| crystal | symmetry | system | functional | remark | result |
|---|---|---|---|---|---|
| InAuTe$_4$ | #12 | - | DFT (r2SCAN) | - | N(E) within ~0.2 eV of E$_F$ 0.362 states/eV per atom |
| Pd$_3$W | #194 | on the lattice of WRh3 | DFT (LDA) | - | N(E) within ~0.2 eV of E$_F$ 0.814 states/eV per atom |
| Cu$_4$RhNb | #216 | at 9 GPa | HSE12 | - | N(E) within ~0.2 eV of E$_F$ 0.100 states/eV per atom |
| MoNi2 | P6/mmm | - | AM05 | - | N(E) within ~0.2 eV of E$_F$ 0.851 states/eV per atom; average Fermi velocity 4.094 10⁵ m/s |
| LiPd$_2$Pt | #123 | - | WC | - | N(E) within ~0.2 eV of E$_F$ 0.802 states/eV per atom; average Fermi velocity 3.764 10⁵ m/s |
| Ba$_2$As | #139 | - | DFT (LDA) | - | N(E) within ~0.2 eV of E$_F$ 0.577 states/eV per atom |
| Cu$_3$Sb (tricopper antimonide) | #194 | - | DFT (PBEsol) | - | N(E) within ~0.2 eV of E$_F$ 0.261 states/eV per atom |
| Ir$_2$BaBP | #107 | - | DFT (r2SCAN) | - | N(E) within ~0.2 eV of E$_F$ 0.235 states/eV per atom; free-carrier plasma energy averaged over all directions 2.738 eV; basal-plane Drude plasma energy ħω_p 2.644 eV; intraband plasma frequency ω$_p$ (E ∥ c) 2.917 eV; mean ρ$_0$ × λ over crystal directions 32.64 10⁻¹⁶ Ω m²; in-plane ρλ product 35.36 10⁻¹⁶ Ω m² |
| Hf$_5$Si | #155 | - | r2SCAN+D3(BJ)-ATM | - | N(E) within ~0.2 eV of E$_F$ 0.577 states/eV per atom |
| RhIr$_6$Ti | #225 | - | revTPSS | doubtful | N(E) within ~0.2 eV of E$_F$ 0.719 states/eV per atom |
| Nb2Ta2CN3 | Pm | - | optB88-vdW | - | N(E) within ~0.2 eV of E$_F$ 0.408 states/eV per atom |
| hexagonal tungsten mononitride | #187 | +2% biaxial strain in the (10-10) plane | DFT (LDA) | - | N(E) within ~0.2 eV of E$_F$ 0.510 states/eV per atom; average Fermi velocity 7.161 10⁵ m/s; strain energy 20.87 meV per atom; mean in-plane stress (negative in compression) 16.30 GPa |
| L12 CuAu$_3$ | - | +1% biaxial strain in the (110) plane | mBEEF | doubtful: the k-mesh, or the interpolation on it, may be too coarse | N(E) within ~0.2 eV of E$_F$ 0.305 states/eV per atom; average Fermi velocity 8.463 10⁵ m/s |
| PdSnTe$_3$S | #8 | - | rev-vdW-DF2 | - | N(E) within ~0.2 eV of E$_F$ 0.511 states/eV per atom |
| Sn$_2$Rh | #140 | +3% biaxial strain in the (110) plane, other dimensions held | DFT (r2SCAN) | - | N(E) within ~0.2 eV of E$_F$ 0.419 states/eV per atom; strain energy 27.52 meV per atom; mean in-plane stress (negative in compression) 6.856 GPa |
| CuTiZr$_2$ | #131 | - | WC | - | N(E) within ~0.2 eV of E$_F$ 1.326 states/eV per atom |
| CrB-type niobium monoboride | - | +1.6% biaxial strain in the (001) plane, other dimensions held | r2SCAN+D3(BJ) | - | N(E) within ~0.2 eV of E$_F$ 0.235 states/eV per atom; average Fermi velocity 6.071 10⁵ m/s; strain energy 11.71 meV per atom; mean in-plane stress (negative in compression) 10.01 GPa |
| PdHf$_2$ | #139 | - | LAK | - | N(E) within ~0.2 eV of E$_F$ 0.654 states/eV per atom; average Fermi velocity 4.681 10⁵ m/s |
| TiZr3Mo2C3 | P3m1 | - | revTPSS | - | N(E) within ~0.2 eV of E$_F$ 1.024 states/eV per atom |
| ZnFe$_2$VN | #123 | - | DFT (r2SCAN) | not the ground state | N(E) within ~0.2 eV of E$_F$ 0.608 states/eV per atom; spin polarization near the Fermi level -63.47 %; highest spin magnetic moment among all atomic sites 2.489 Bohr magnetons |
| IrScSi | #189 | - | DFT (PBEsol) | - | N(E) within ~0.2 eV of E$_F$ 0.312 states/eV per atom |
| Ag$_4$Ti$_3$Sc | #107 | on the lattice of Zr3ScAg4 | HSE12 | - | N(E) within ~0.2 eV of E$_F$ 0.538 states/eV per atom |
| ZrY$_3$ | #221 | - | DFT (r2SCAN) | - | N(E) within ~0.2 eV of E$_F$ 1.423 states/eV per atom; average Fermi velocity 2.639 10⁵ m/s; free-carrier plasma energy averaged over all directions 3.098 eV; mean ρ$_0$ × λ over crystal directions 15.49 10⁻¹⁶ Ω m² |
| HfZrGa2 | Amm2 | - | hybrid DFT (HSE06) | - | N(E) within ~0.2 eV of E$_F$ 0.409 states/eV per atom; average Fermi velocity 5.860 10⁵ m/s |
| NbS$_2$ (niobium disulfide) | #166 | -1.5% biaxial strain in the (0001) plane, other dimensions held | HSE06+D3(BJ) | - | N(E) within ~0.2 eV of E$_F$ 0.410 states/eV per atom; average Fermi velocity 6.164 10⁵ m/s; strain energy 5.959 meV per atom; mean in-plane stress (negative in compression) -3.589 GPa |
| GaCuMo$_2$ | #47 | - | DFT (r2SCAN) | - | N(E) within ~0.2 eV of E$_F$ 0.471 states/eV per atom; average Fermi velocity 5.919 10⁵ m/s; free-carrier plasma energy averaged over all directions 6.076 eV; mean ρ$_0$ × λ over crystal directions 9.176 10⁻¹⁶ Ω m² |
| ZnBe$_2$As$_2$ | #156 | - | TASK | - | N(E) within ~0.2 eV of E$_F$ 0.070 states/eV per atom |
| Au$_2$PtBa$_3$As$_3$ | #155 | - | SCAN+rVV10 | - | N(E) within ~0.2 eV of E$_F$ 0.170 states/eV per atom |
| CuNbTi$_2$ | #225 | - | DFT (r2SCAN) | - | N(E) within ~0.2 eV of E$_F$ 0.896 states/eV per atom; average Fermi velocity 2.778 10⁵ m/s; free-carrier plasma energy averaged over all directions 3.890 eV; mean ρ$_0$ × λ over crystal directions 10.38 10⁻¹⁶ Ω m² |
| RhPt$_3$Mo$_4$ | #35 | - | vdW-DF-cx | - | N(E) within ~0.2 eV of E$_F$ 0.609 states/eV per atom |
| PbSnGe$_2$ | #26 | - | hybrid DFT (HSE06) | - | N(E) within ~0.2 eV of E$_F$ 0.041 states/eV per atom |
| B$_5$N$_3$As$_2$ | #44 | - | mBEEF | - | N(E) within ~0.2 eV of E$_F$ 0.021 states/eV per atom |